Calculated properties

Formula; Symmetry; Method; Result
hexagonal GaTi4N3; No. 194; r2SCAN meta-GGA; "Ga 4s PDOS per atom integrated over occupied states 1.2; barycentre of the filled part of the Ga 4s band referenced to the Fermi energy -6.38 eV; Ga 4p PDOS per atom integrated over occupied states 2.3; barycentre of the filled part of the Ga 4p band referenced to the Fermi energy -3.05 eV; Ti 3d PDOS per atom integrated over occupied states 2.6; barycentre of the filled part of the Ti 3d band referenced to the Fermi energy -3.29 eV"
triclinic La4Zr3O12; No. 2; r2SCAN meta-GGA; "La 5d PDOS per atom integrated over occupied states 1.1; occupied La 5d band center relative to the valence band maximum -2.17 eV; La 4f PDOS per atom integrated over occupied states 0.2; occupied La 4f band center relative to the valence band maximum -1.15 eV; Zr 4d PDOS per atom integrated over occupied states 1.7; occupied Zr 4d band center relative to the valence band maximum -2.56 eV"
monoclinic Ca2AgTaO6; No. 11; r2SCAN meta-GGA; "Ag 4d PDOS per atom integrated over occupied states 9.1; occupied Ag 4d band center relative to the valence band maximum -3.86 eV; Ta 5d PDOS per atom integrated over occupied states 2.4; occupied Ta 5d band center relative to the valence band maximum -3.51 eV; O 2p PDOS per atom integrated over occupied states 5.1; occupied O 2p band center relative to the valence band maximum -2.02 eV"
triclinic KSbIF3; No. 2; r2SCAN meta-GGA; "I 5p PDOS per atom integrated over occupied states 5.5; occupied I 5p band center relative to the valence band maximum -0.87 eV; F 2p PDOS per atom integrated over occupied states 5.6; occupied F 2p band center relative to the valence band maximum -4.60 eV"
Ca2CoF6; P21/c; r2SCAN+U; "Co 3d PDOS per atom integrated over occupied states 7.2; occupied Co 3d band center relative to the valence band maximum -2.18 eV; F 2p PDOS per atom integrated over occupied states 5.8; occupied F 2p band center relative to the valence band maximum -3.72 eV"
tetragonal BaFe2Si2; No. 139; r2SCAN meta-GGA; "Ba 5p PDOS per atom integrated over occupied states 6.0; barycentre of the filled part of the Ba 5p band referenced to the Fermi energy -13.45 eV; Fe 3d PDOS per atom integrated over occupied states 6.9; barycentre of the filled part of the Fe 3d band referenced to the Fermi energy -2.41 eV; Si 3p PDOS per atom integrated over occupied states 3.4; barycentre of the filled part of the Si 3p band referenced to the Fermi energy -2.72 eV"
Au2GeSb; Pmmn; r2SCAN meta-GGA; "Sb 5s PDOS per atom integrated over occupied states 1.9; barycentre of the filled part of the Sb 5s band referenced to the Fermi energy -9.30 eV; Sb 5p PDOS per atom integrated over occupied states 3.3; barycentre of the filled part of the Sb 5p band referenced to the Fermi energy -3.54 eV"
triclinic C9H4OF4; No. 1; r2SCAN+rVV10; "F 2p PDOS per atom integrated over occupied states 5.2; occupied F 2p band center relative to the valence band maximum -6.23 eV"